{"compound": "Pb3TeO6", "space_group": "R-3", "method": "r²SCAN shifted to the HSE06 gap", "onset of direct absorption at 1 per μm [eV]": 3.35, "theoretical onset above band gap [eV]": 0.19, "onset of direct absorption at 10 per μm [eV]": 3.42, "direct absorption at 589 nm [per μm]": 0.00, "efficiency of an ideal solar cell 0.5 μm thick by direct absorption [%]": 1.8}
{"compound": "Br6CdTe", "space_group": "C2/m", "method": "r²SCAN+rVV10 shifted to the HSE06 gap", "onset of direct absorption at 1 per μm [eV]": 2.87, "theoretical onset above band gap [eV]": 0.20, "onset of direct absorption at 10 per μm [eV]": 2.91, "direct absorption at 589 nm [per μm]": 0.00, "efficiency of an ideal solar cell 0.5 μm thick by direct absorption [%]": 5.6}
{"compound": "LiHCO3", "space_group": "P-1", "method": "r²SCAN+rVV10 shifted to the HSE06 gap", "onset of direct absorption at 1 per μm [eV]": 7.69, "theoretical onset above band gap [eV]": 0.29, "onset of direct absorption at 10 per μm [eV]": 8.80, "direct absorption at 589 nm [per μm]": 0.00, "efficiency of an ideal solar cell 0.5 μm thick by direct absorption [%]": 0.0}
{"compound": "C2H8Br2Si2", "space_group": "Pbca", "method": "r²SCAN+rVV10 shifted to the HSE06 gap", "onset of direct absorption at 1 per μm [eV]": 6.09, "theoretical onset above band gap [eV]": 0.12, "onset of direct absorption at 10 per μm [eV]": 6.88, "direct absorption at 589 nm [per μm]": 0.00, "efficiency of an ideal solar cell 0.5 μm thick by direct absorption [%]": 0.0}
{"compound": "EuNa2O4Si", "space_group": "I-42m", "method": "r²SCAN shifted to the HSE06 gap", "onset of direct absorption at 1 per μm [eV]": 3.89, "theoretical onset above band gap [eV]": 1.05, "onset of direct absorption at 10 per μm [eV]": 4.18, "direct absorption at 589 nm [per μm]": 0.00, "efficiency of an ideal solar cell 0.5 μm thick by direct absorption [%]": 0.9}
{"compound": "AgCl8Mn2Tl3", "space_group": "P-3m1", "method": "r²SCAN+U+rVV10 shifted to the HSE06 gap", "onset of direct absorption at 1 per μm [eV]": 4.52, "theoretical onset above band gap [eV]": 0.32, "onset of direct absorption at 10 per μm [eV]": 5.10, "direct absorption at 589 nm [per μm]": 0.00, "efficiency of an ideal solar cell 0.5 μm thick by direct absorption [%]": 0.0}
{"compound": "AlO6TaV", "space_group": "P4_2nm", "method": "r²SCAN+U shifted to the HSE06 gap", "onset of direct absorption at 1 per μm [eV]": 3.24, "theoretical onset above band gap [eV]": 0.12, "onset of direct absorption at 10 per μm [eV]": 4.27, "direct absorption at 589 nm [per μm]": 0.00, "efficiency of an ideal solar cell 0.5 μm thick by direct absorption [%]": 1.9}
{"compound": "F6GeKNa", "space_group": "Pnma", "method": "r²SCAN shifted to the HSE06 gap", "onset of direct absorption at 1 per μm [eV]": 9.20, "theoretical onset above band gap [eV]": 0.58, "onset of direct absorption at 10 per μm [eV]": 9.48, "direct absorption at 589 nm [per μm]": 0.00, "efficiency of an ideal solar cell 0.5 μm thick by direct absorption [%]": 0.0}